Formula; Case; Functional; Remark; Lower end of the estimated range of log10 of the oxidised Cu versus SiO2 uptake-rate ratio at 250 °C; Lower end of the estimated range of log10 of the oxidised Cu versus SiO2 uptake-rate ratio at 400 °C; Upper limit of lg(R_Cu,ox/R_SiO2) at T = 250 °C; Upper limit of lg(R_Cu,ox/R_SiO2) at T = 400 °C
Cu2O(100) (native Cu oxide model, 5.6 bridging OH/nm²) vs. a-SiO2 (4.1 OH/nm²); "initial uptake of MoCl5 after the inhibitor ethanol (100 Pa; a layer with a one-molecule gap in each cell wherever it stays), precursor partial pressure 10 Pa"; transition-state theory on rev-vdW-DF2//r2SCAN+rVV10 (no better than guessing on published processes); "this method missed its lab check on sticking probabilities; first steps on ideal surfaces, not a film's selectivity; one patch of a glass that a learned potential made; the limits are for a further step that takes 1 s or no time; the slab has a lower form; this approach missed its lab check on selectivity; uptake on oxidised Cu is rough"; 0.5; 0.4; 1.7; 1.6